DFT results

Compound; Symmetry; Functional; Remark; Maximum local spin moment [Bohr magnetons]
oxygen; P42/mnm; HSE06+D3(BJ); doubtful: it relaxed to a cell whose proportions differ from the given one's by over 8%; 0.830